amorphous HfO2 with 6.7 OH/nm², reaction O-H* + Hf(NMe2)4 → O-Hf(NMe2)3* + HNMe2 (Hf(NMe2)4 = tetrakis(dimethylamido)hafnium) at a full inhibitor layer of 1,2,4-triazole (bound by triazole + OH* → C2H2N3* + H2O; 4.2 per nm²), less one molecule per cell,, in-plane cell area 1.19 nm², pressure of the gas 10 Pa | transition-state theory on HSE06-D3(BJ)//r2SCAN+rVV10 (remark: not checked against measurements; from a constrained structure, not a true saddle; one patch of a glass that a learned potential made; the top may be a constrained point on the way into the layer; with estimated vibrations) | log10 of the net rate per site in s⁻¹, ignoring competing reactions (150 °C) -2.2 | log10 of the net rate per site in s⁻¹, ignoring competing reactions (250 °C) -3.3 | log10 of the net rate per site in s⁻¹, ignoring competing reactions (350 °C) -4.0
β-Si3N4(0001) surface with OH and NH densities of 6.0 and 6.0 nm⁻², respectively, reaction O-H* + HfCp(OMe)3 → O-Hf(C5H5)(OMe)2* + MeOH (HfCp(OMe)3 = (cyclopentadienyl)trimethoxohafnium), in-plane cell area 1.50 nm², pressure of the gas 10 Pa | transition-state theory on rev-vdW-DF2//r2SCAN+rVV10 (remark: this method missed its lab check on sticking probabilities; the slab has a lower form) | log10 of the net rate per site in s⁻¹, ignoring competing reactions (150 °C) 3.6 | log10 of the net rate per site in s⁻¹, ignoring competing reactions (250 °C) 2.1 | log10 of the net rate per site in s⁻¹, ignoring competing reactions (350 °C) 1.0 | log10 of the net rate per site in s⁻¹, ignoring competing reactions (450 °C) 0.2
amorphous Al2O3 with 7.2 OH/nm², reaction [C8H17S]* + MoO2Cl2 → Cl* + [C8H17S]MoO2Cl at a full inhibitor layer of 1-octanethiol (bound by OctSH + OH* → C8H17S* + H2O; 4.5 per nm²), less one molecule per cell,, in-plane cell area 1.11 nm², pressure of the gas 10 Pa | transition-state theory on optB88-vdW//r2SCAN+rVV10 (remark: not checked against measurements; from a constrained structure, not a true saddle; one patch of a glass that a learned potential made; the slab has a lower form; the true top may be higher; with estimated vibrations) | log10 of the net rate per site in s⁻¹, ignoring competing reactions (250 °C) -2.8 | log10 of the net rate per site in s⁻¹, ignoring competing reactions (400 °C) -0.8 | log10 of the net rate per site in s⁻¹, ignoring competing reactions (550 °C) 0.4
clean (100) surface of TiN, reaction [CH3O]* + Mo(NtBu)2(NMe2)2 → NMe2* + [CH3O]Mo(NtBu)2(NMe2) (Mo(NtBu)2(NMe2)2 = bis(tert-butylimido)bis(dimethylamido)molybdenum) at a full inhibitor layer of trimethoxy(propyl)silane (bound by Si(nPr)(OMe)3 → SiC5H13O2* + CH3O*; 1.7 per nm²), in-plane cell area 1.78 nm², pressure of the gas 10 Pa | transition-state theory on optB88-vdW//r2SCAN+rVV10 (remark: not checked against measurements; a higher saddle may lie on the way; an unconfirmed saddle; its electronic state is in doubt; with estimated vibrations) | log10 of the net rate per site in s⁻¹, ignoring competing reactions (150 °C) -18.5 | log10 of the net rate per site in s⁻¹, ignoring competing reactions (250 °C) -16.4 | log10 of the net rate per site in s⁻¹, ignoring competing reactions (350 °C) -14.9
Cu (111), bare, reaction HfCl4 → HfCl3* + Cl* at a full inhibitor layer of methanesulfonic acid (bound by MeSO3H → CH3SO3* + ½ H2; 5.4 per nm²), in-plane cell area 1.48 nm², pressure of the gas 10 Pa | transition-state theory on r2SCAN+rVV10 (remark: not checked against measurements; an inhibitor lifts off the surface, over an unknown barrier; from a constrained structure, not a true saddle; includes a rearrangement of the surface; the inhibitors move aside, over an unknown barrier; the reference layer relaxed to a lower form; the top may be a constrained point on the way into the layer; with estimated vibrations) | log10 of the net rate per site in s⁻¹, ignoring competing reactions (150 °C) 4.2 | log10 of the net rate per site in s⁻¹, ignoring competing reactions (250 °C) 4.1 | log10 of the net rate per site in s⁻¹, ignoring competing reactions (350 °C) 4.0
(0001) face of 4H-SiC with a single hydrogen atom on every outermost silicon, reaction Si-H* + MoO2Cl2 → Si-MoO2Cl* + HCl, in-plane cell area 0.98 nm², pressure of the gas 10 Pa | transition-state theory on HSE06-D3(BJ)//r2SCAN+rVV10 (remark: r2SCAN+rVV10 missed its lab check on sticking probabilities; a lower path may exist; on the hexagonally stacked one of this polytype's two terraces; with estimated vibrations) | log10 of the net rate per site in s⁻¹, ignoring competing reactions (150 °C) -25.5 | log10 of the net rate per site in s⁻¹, ignoring competing reactions (250 °C) -20.8 | log10 of the net rate per site in s⁻¹, ignoring competing reactions (350 °C) -17.5 | log10 of the net rate per site in s⁻¹, ignoring competing reactions (450 °C) -15.2
Ru (0001), bare, reaction Ru(EtCp)2 → C14H17Ru* + H* (by C-H scission; Ru(EtCp)2 = bis(ethylcyclopentadienyl)ruthenium) at a full inhibitor layer of C6H6 (bound by C6H6 → C6H6*; 2.5 per nm²), in-plane cell area 1.57 nm², pressure of the gas 10 Pa | transition-state theory on optB88-vdW//r2SCAN+rVV10 (remark: not checked against measurements; assumes that the H is carried off; includes a rearrangement of the surface; the inhibitors move aside, over an unknown barrier; with estimated vibrations) | log10 of the net rate per site in s⁻¹, ignoring competing reactions (150 °C) -6.7 | log10 of the net rate per site in s⁻¹, ignoring competing reactions (250 °C) -5.7 | log10 of the net rate per site in s⁻¹, ignoring competing reactions (350 °C) -5.0
amorphous SiO2 with 4.1 OH/nm², reaction Ru(tmm)(CO)3 → Ru(tmm)(CO)2* + CO (Ru(tmm)(CO)3 = tricarbonyl(trimethylenemethane)ruthenium) at a full inhibitor layer of methanesulfonic acid (bound by MeSO3H + OH* → CH3SO3* + H2O; 3.4 per nm²), less one molecule per cell,, in-plane cell area 1.45 nm², pressure of the gas 10 Pa | transition-state theory on optB88-vdW//r2SCAN+rVV10 (remark: not checked against measurements; a product has no bond to the surface, and might desorb; one patch of a glass that a learned potential made; the slab has a lower form; with estimated vibrations) | log10 of the net rate per site in s⁻¹, ignoring competing reactions (150 °C) -12.3 | log10 of the net rate per site in s⁻¹, ignoring competing reactions (250 °C) -10.1 | log10 of the net rate per site in s⁻¹, ignoring competing reactions (350 °C) -8.7
bare W(110), reaction Hf(MeCp)2Me(OMe) → Hf(MeCp)2(OMe)* + Me* (Hf(MeCp)2Me(OMe) = methoxo(methyl)bis(methylcyclopentadienyl)hafnium) at a full inhibitor layer of pyridine (bound by pyridine → C5H4N* + ½ H2; 4.7 per nm²), 1.48 nm² cell, gas at 10 Pa | transition-state theory on rev-vdW-DF2//r2SCAN+rVV10 (remark: not checked against measurements; from a constrained structure, not a true saddle; the final products' energy is unknown; with estimated vibrations) | log10 of the net rate per site in s⁻¹, ignoring competing reactions (150 °C) -54.2 | log10 of the net rate per site in s⁻¹, ignoring competing reactions (250 °C) -44.8 | log10 of the net rate per site in s⁻¹, ignoring competing reactions (350 °C) -38.4
disordered RuO2 layer on Ru(0001), with 3.8 OH per nm² (a model of ruthenium's native oxide), reaction SiMe3(NMe2) → SiC5H15N(H)* (in which the surface's O-H bond parts, with what it took from the surface in brackets; SiMe3(NMe2) = (dimethylamino)trimethylsilane), in-plane cell area 1.57 nm², pressure of the gas 10 Pa | transition-state theory on optB88-vdW//r2SCAN+rVV10 (remark: r2SCAN+rVV10 missed its lab check on sticking probabilities; includes a change of the surface's moments; includes a rearrangement of the surface; its electronic state is in doubt; no saddle was found; one patch of a glass that a learned potential made; the product can fall back, so it assumes a further step that takes 1 s) | log10 of the net rate per site in s⁻¹, ignoring competing reactions (150 °C) 2.9 | log10 of the net rate per site in s⁻¹, ignoring competing reactions (250 °C) 0.3 | log10 of the net rate per site in s⁻¹, ignoring competing reactions (350 °C) -1.9 | log10 of the net rate per site in s⁻¹, ignoring competing reactions (450 °C) -3.5
hydroxylated (-111) surface of monoclinic ZrO2, with 4.5 bridging OH groups per nm², reaction O-[C3H9Si]* + MoO2Cl2 → O-MoO2Cl* + [C3H9Si]Cl at a full inhibitor layer of (dimethylamino)trimethylsilane (bound by SiMe3(NMe2) + H* → SiC3H9* + C2H7N; 3.0 per nm²), in-plane cell area 1.33 nm², pressure of the gas 10 Pa | transition-state theory on r2SCAN+rVV10 (remark: not checked against measurements; from a constrained structure, not a true saddle; the top may be a constrained point on the way into the layer; with estimated vibrations) | log10 of the net rate per site in s⁻¹, ignoring competing reactions (250 °C) -8.3 | log10 of the net rate per site in s⁻¹, ignoring competing reactions (400 °C) -6.8 | log10 of the net rate per site in s⁻¹, ignoring competing reactions (550 °C) -5.8
Mo (110), bare, reaction Mo(NMe2)4 → C8H23MoN4* + H* (by C-H scission; Mo(NMe2)4 = tetrakis(dimethylamido)molybdenum) at a full inhibitor layer of acetic acid (bound by AcOH → C2H3O* + O* + ½ H2; 3.9 per nm²), in-plane cell area 1.54 nm², pressure of the gas 10 Pa | transition-state theory on rev-vdW-DF2//r2SCAN+rVV10 (remark: not checked against measurements; a product has no bond to the surface, and might desorb; an unconfirmed saddle; assumes that the H is carried off; the adsorbed precursor is ionized, so this holds only at about one per cell; with estimated vibrations) | log10 of the net rate per site in s⁻¹, ignoring competing reactions (150 °C) -7.2 | log10 of the net rate per site in s⁻¹, ignoring competing reactions (250 °C) -6.9 | log10 of the net rate per site in s⁻¹, ignoring competing reactions (350 °C) -6.6
clean C54-TiSi2(001), reaction HfCp2Cl2 → Hf(C5H5)Cl2* + C5H5* (with further changes of bonds; HfCp2Cl2 = dichlorobis(cyclopentadienyl)hafnium), in-plane cell area 1.57 nm², pressure of the gas 10 Pa | transition-state theory on rev-vdW-DF2//r2SCAN+rVV10 (remark: this method missed its lab check on sticking probabilities; a higher saddle may lie on the way; other bonds change too; the adsorbed molecule has a nearly broken bond; the saddle may be that of another motion; the slab has a lower form) | log10 of the net rate per site in s⁻¹, ignoring competing reactions (150 °C) 4.1 | log10 of the net rate per site in s⁻¹, ignoring competing reactions (250 °C) 4.1 | log10 of the net rate per site in s⁻¹, ignoring competing reactions (350 °C) 4.0 | log10 of the net rate per site in s⁻¹, ignoring competing reactions (450 °C) 3.8